Crystal  Symmetry  Case  Theory  Result
FeSrBa2O6  I4/m  (100) surface, 11.8-Å-thick slab  DFT-PBEsol  E_surf 0.9 J m-2
PBr5  Pbcm  (001) surface, 8.4 Å film  MS0  IP 6.3 eV